Computed values

BeCsBr₃(010) (Cmc2₁) (film thickness 21.4 Å) was studied in TM (remark: doubtful: it includes the strain energy of another functional's geometry), where its E_surf equals 0.11 J m⁻².